DFT results

Crystal & Case & Theory & Shortest yttrium–carboxyl oxygen bond length [Å] & Longest Y–O coordination bond length to a carboxyl donor atom [Å] & Shortest Y–O(water) distance [Å] & Longest Y–OH2 bond length [Å] \\
\hline
aqueous species Y(C2O4)2(H2O)4⁻ & dodecahedral, singlet, ligand bound by 4 carboxyl O; ligand, in any protonation state: oxalate & B3LYP-D4/C-PCM with no outer waters & 2.315 & 2.345 & 2.438 & 2.461 \\